{"compound": "Ru(0001), with a quarter layer of O in hcp hollows (2×2)", "system": "C atom (bonded to 3 H and C; one of 4 alike) of intact adsorbed SiH3(NiPr2), coverage 0.99 per nm²", "method": "RPBE ΔSCF on r²SCAN+rVV10 geometries", "remark": "not checked against measurements; at best metastable, as a reacted form is lower; the hole is probably overscreened in this small cell", "C 1s core-level shift (CLS) referenced to C with 3 H and one C as neighbors in the free SiH3(NiPr2) molecule, with the surface's pre-adsorption work function added [eV]": -0.82}
{"compound": "bare α-Al2O3(0001)", "system": "C atom (bonded to 3 H and C; one of 8 alike) of intact adsorbed Ti(OiPr)4, coverage 0.73 per nm²", "method": "PBEsol ΔSCF on r²SCAN+rVV10 geometries", "remark": "not checked against measurements", "core-level C 1s binding-energy shift (relative to C bonded to 3 H and C in gaseous Ti(OiPr)4) [eV]": -0.17}